Computed values

r²SCAN predicts that BaAu2 [P6/mmm] has a bulk modulus K of 51 GPa.